Within r2SCAN, an O atom (bonded to 3 In and 1 Ga; 2.79 Å from the defect) at interstitial H (charge -1; as H on metal; nearest metals In at 1.8 Å, Ga at 2.5 Å, Ga at 2.8 Å, Ga at 2.9 Å and Ga at 3.0 Å) in a-InGaO (In:Ga = 2:1) (remark: not checked against measurements; a learned potential made the glass; usually not the lowest form at this charge; includes a lasting rearrangement of the glass; without the cell's charged background, about 0.2 eV higher per unit of positive charge; with the core hole its sign may differ) is found to have an initial-state O 1s binding-energy shift (relative to its element's mean in the defect-free film) of 0.44 eV and an initial-state O 1s binding-energy shift (relative to the same atom without the defect) of 0.17 eV.
An O atom (neighbours Ga at 1.85 Å (which has 4 O), Ga at 1.88 Å (5 O), Ga at 1.93 Å (4 O); 2.61 Å from the defect) at an O vacancy (charge 0; the missing O was bonded to 2 Ga and 1 Zn; nearest metals Ga at 1.4 Å, Zn at 1.7 Å, Ga at 1.8 Å, Zn at 3.3 Å and Ga at 3.5 Å) in a-GaZnO (Ga:Zn = 2:1) was studied in r2SCAN (remark: not checked against measurements; a learned potential made the glass; with the core hole its sign may differ), where its initial-state O 1s binding-energy shift (relative to its element's mean in the defect-free film) equals 0.19 eV and its initial-state O 1s binding-energy shift (relative to the same atom without the defect) equals 0.28 eV.
An O atom (bonded to 1 In and 3 Zn; 2.76 Å from the defect) at interstitial H (charge -1; as H on metal; nearest metals Zn at 1.7 Å, Zn at 1.7 Å, Zn at 2.6 Å, Zn at 2.7 Å and Zn at 2.9 Å) in amorphous In-Zn oxide (In:Zn = 1:2) was studied in r2SCAN (remark: not checked against measurements; a learned potential made the glass; usually not the lowest form at this charge; includes a lasting rearrangement of the glass; without the cell's charged background, about 0.2 eV higher per unit of positive charge; with the core hole its sign may differ), where its initial-state O 1s binding-energy shift (relative to its element's mean in the defect-free film) equals -0.08 eV and its initial-state O 1s binding-energy shift (relative to the same atom without the defect) equals -0.10 eV.
Within r2SCAN, an O atom (bonded to 1 In, 1 Ga and 2 Zn; 3.03 Å from the defect) at interstitial H (charge -1; as a hydroxyl; nearest metals Zn at 2.3 Å, Zn at 2.4 Å, In at 2.5 Å, Zn at 2.7 Å and Ga at 2.8 Å) in a-InGaZnO (In:Ga:Zn = 5:1:3) (remark: not checked against measurements; a learned potential made the glass; the structure isn't a minimum in HSE06; it may ionize in a larger cell; metals trap two of the electrons, and in HSE06 such forms are almost never as stable as charge +1; includes a lasting rearrangement of the glass; without the cell's charged background, about 0.2 eV higher per unit of positive charge; with the core hole its sign may differ) is found to have an initial-state O 1s binding-energy shift (relative to its element's mean in the defect-free film) of -0.09 eV and an initial-state O 1s binding-energy shift (relative to the same atom without the defect) of -0.36 eV.
An O atom (bonded to 1 In and 2 Ga; 2.52 Å from the defect) (the lower in shift of 2 such) at an O vacancy holding one H (charge -1; as H on metal; the missing O was bonded to 1 In and 2 Ga; nearest metals Ga at 1.8 Å, Ga at 2.0 Å, In at 2.5 Å, Zn at 3.3 Å and Ga at 3.4 Å) in a-InGaZnO (In:Ga:Zn = 1:4:1) was studied in r2SCAN (remark: not checked against measurements; a learned potential made the glass; it may ionize in a larger cell; metals trap two of the electrons, and in HSE06 such forms are almost never as stable as charge +1; without the cell's charged background, about 0.2 eV higher per unit of positive charge; with the core hole its sign may differ), where its initial-state O 1s binding-energy shift (relative to its element's mean in the defect-free film) equals -0.04 eV and its initial-state O 1s binding-energy shift (relative to the same atom without the defect) equals 0.14 eV.
An O atom (bonded to 1 In and 2 Ga; 3.25 Å from the defect) at an O vacancy with one H 2.7 Å away (charge -1; as H on metal; the missing O was bonded to 1 In, 1 Ga and 1 Zn; the metals nearest to the vacant site are In at 1.3 Å, Ga at 1.6 Å, Zn at 2.7 Å, In at 3.1 Å and Ga at 3.4 Å) in a-InGaZnO$_4$ obtained at a quenching rate of 270 K ps⁻¹ was studied in r2SCAN (remark: not checked against measurements; a learned potential made the glass; metals trap two of the electrons, and in HSE06 such forms are almost never as stable as charge +1; without the cell's charged background, about 0.2 eV higher per unit of positive charge; with the core hole its sign may differ), where its initial-state O 1s binding-energy shift (relative to its element's mean in the defect-free film) equals -0.04 eV and its initial-state O 1s binding-energy shift (relative to the same atom without the defect) equals -0.04 eV.
An O atom (bonded to 1 In, 1 Ga and 1 Zn; to 2 In, 1 Ga and 1 Zn without the defect; 2.86 Å from the defect) at interstitial H (charge -1; as a hydroxyl; nearest metals Ga at 2.7 Å, Zn at 2.7 Å, In at 2.8 Å, In at 3.0 Å and In at 3.2 Å) in amorphous In-Ga-Zn oxide (In:Ga:Zn = 10:1:1) was studied in r2SCAN (remark: not checked against measurements; a learned potential made the glass; it may ionize in a larger cell; metals trap two of the electrons, and in HSE06 such forms are almost never as stable as charge +1; includes a lasting rearrangement of the glass; without the cell's charged background, about 0.2 eV higher per unit of positive charge; with the core hole its sign may differ), where its initial-state O 1s binding-energy shift (relative to its element's mean in the defect-free film) equals -0.43 eV and its initial-state O 1s binding-energy shift (relative to the same atom without the defect) equals -0.88 eV.
Within r2SCAN, an O atom (bonded to 3 Ga; 2.91 Å from the defect) at an O vacancy (charge +2; the missing O was bonded to 3 Ga; nearest metals Ga at 1.8 Å, Ga at 2.1 Å, Ga at 2.4 Å, Ga at 2.8 Å and Ga at 3.3 Å) in Ga$_2$O$_3$ with an amorphous structure (remark: not checked against measurements; a learned potential made the glass; the structure isn't a minimum in HSE06; includes a lasting rearrangement of the glass; without the cell's charged background, about 0.2 eV higher per unit of positive charge; with the core hole its sign may differ) is found to have an initial-state O 1s binding-energy shift (relative to its element's mean in the defect-free film) of -0.04 eV and an initial-state O 1s binding-energy shift (relative to the same atom without the defect) of -0.03 eV.
Within r2SCAN, an O atom (bonded to 2 In and 2 Ga; 2.95 Å from the defect) at interstitial H (charge +1; as a hydroxyl; nearest metals Ga at 2.4 Å, Ga at 2.6 Å, Ga at 2.7 Å, In at 2.8 Å and In at 2.9 Å) in a-InGaO (In:Ga = 1:5) (remark: not checked against measurements; a learned potential made the glass; without the cell's charged background, about 0.2 eV higher per unit of positive charge; with the core hole its sign may differ) is found to have an initial-state O 1s binding-energy shift (relative to its element's mean in the defect-free film) of 0.53 eV and an initial-state O 1s binding-energy shift (relative to the same atom without the defect) of -0.11 eV.
Within r2SCAN, an O atom (neighbours Ga at 1.93 Å (which has 5 O), Zn at 1.98 Å (4 O), In at 2.14 Å (6 O); 3.54 Å from the defect) at an O vacancy with one H 2.0 Å away (charge -1; as H on metal; the missing O was bonded to 1 In and 2 Ga; the metals nearest to the vacant site are In at 1.5 Å, Ga at 2.0 Å, Ga at 2.6 Å, Zn at 3.3 Å and Ga at 3.4 Å) in a-InGaZnO (In:Ga:Zn = 2:3:1) (remark: not checked against measurements; a learned potential made the glass; it may ionize in a larger cell; metals trap two of the electrons, and in HSE06 such forms are almost never as stable as charge +1; without the cell's charged background, about 0.2 eV higher per unit of positive charge; with the core hole its sign may differ) is found to have an initial-state O 1s binding-energy shift (relative to its element's mean in the defect-free film) of 0.12 eV and an initial-state O 1s binding-energy shift (relative to the same atom without the defect) of -0.43 eV.
Within r2SCAN, an O atom (bonded to 3 Ga; 2.86 Å from the defect) at an O vacancy with one H 2.2 Å away (charge -1; as H on metal; the missing O was bonded to 2 Ga and 1 Zn; the metals nearest to the vacant site are Ga at 1.6 Å, Ga at 1.7 Å, Zn at 2.4 Å, Ga at 3.0 Å and Ga at 3.1 Å) in a-GaZnO (Ga:Zn = 5:1) (remark: not checked against measurements; a learned potential made the glass; metals trap two of the electrons; without the cell's charged background, about 0.2 eV higher per unit of positive charge; with the core hole its sign may differ) is found to have an initial-state O 1s binding-energy shift (relative to its element's mean in the defect-free film) of 0.48 eV and an initial-state O 1s binding-energy shift (relative to the same atom without the defect) of 0.10 eV.
Within r2SCAN, an O atom (bonded to 2 In, 1 Ga and 1 Zn; 3.40 Å from the defect) at an O vacancy holding two H (charge +2; as one H on metal and a hydroxyl; the missing O was bonded to 4 In; nearest metals In at 2.1 Å, In at 2.3 Å, In at 2.3 Å, In at 2.6 Å and Ga at 3.5 Å) in a-InGaZnO (In:Ga:Zn = 3:1:2) (remark: not checked against measurements; a learned potential made the glass; without the cell's charged background, about 0.2 eV higher per unit of positive charge; with the core hole its sign may differ) is found to have an initial-state O 1s binding-energy shift (relative to its element's mean in the defect-free film) of 0.39 eV and an initial-state O 1s binding-energy shift (relative to the same atom without the defect) of 0.27 eV.